At the r²SCAN molecular dynamics level, the recoil ejection of SiCl from the surface of initially bare Si(100), with buckled dimers (p(2×2)), then modified (added Cl: 3.4 per nm²) (kick along the outward normal to the group SiCl as a whole, which has 3 Si-Si bonds to the surface and whose Si lies 1.94 Å below the highest atom, 1.18 nm² cell at 0 K, one trajectory after a recoil of 9.252 eV) shows a potential energy gain after 119.84 fs of 6.91 eV and a potential energy gain after 157.23 fs of 7.07 eV.
At the r²SCAN molecular dynamics level, one impact of a neutral 8 eV He atom on bare W(100) surface (incident along the normal, on a line that passes 1.36 Å from W at the top and 1.23 Å from W 1.5 Å below the top, slab at 0 K, depths below the host's highest atom, negative above it) (remark: one trajectory, not a mean) shows a potential energy gain after 0.7 fs of 0.03 eV, a potential energy gain after 4 fs of 0.13 eV, a potential energy gain after 7.3 fs of 0.37 eV, a potential energy gain after 10.8 fs of 1.10 eV, a potential energy gain after 14.6 fs of 3.28 eV and a potential energy gain after 19.1 fs of 3.95 eV.